Crystal & Symmetry & System & Method & Cell volume per atom [Å³ per atom] \\
\hline
Pt₅Mg & Cmmm, no. 65 & - & HSE06 & 15.1 \\
As4Se3 & R-3m & at 4.5 GPa & LDA & 19.9 \\
Zr₂SSeTe₂ & P3m1, no. 156 & ε_[11-20] = +1.6%, uniaxial & r2SCAN+D3(BJ) & 27.5 \\
Ta₂SbAsO₁₀ & P-4, no. 81 & - & PBEsol & 12.8 \\
LaMn2Sb2 & P-3m1 & - & vdW-DF2 & 28.3 \\
Ca₄AsSeSCl & I-4m2, no. 119 & ε_[100] = +1%, uniaxial & r2SCAN & 25.4 \\
RuNiSn4 & R-3m & - & PBEsol & 20.3 \\
HgSr₂O₃ & R-3m, no. 166 & - & PET-OMat-S+D3(BJ) (machine-learned potential) & 19.1 \\
YLaRbKTe₄ & P2/m, no. 10 & - & HSE06 & 38.6 \\
Ca₄SSe₃ & P4/mmm, no. 123 & - & PBEsol & 24.6 \\
Al₂GaLu₂N₅ & I-4m2, no. 119 & - & r2SCAN & 12.9 \\
InLi₅O₄ & P2/m, no. 10 & - & PBEsol & 9.1 \\